DFT results

## bare monoclinic ZrO2(-111), reaction N2H4 → NHNH2* + H* (dissociative adsorption), 1.33 nm² cell
r2SCAN+rVV10 results
zero-point correction to the activation barrier (from the adsorbed state): -0.18 eV
zero-point correction to the transition-state energy (relative to the separated reactants): -0.07 eV
zero-point correction to the adsorption energy before reaction: 0.11 eV
zero-point correction to the reaction energy (from the separated reactants to the product): 0.02 eV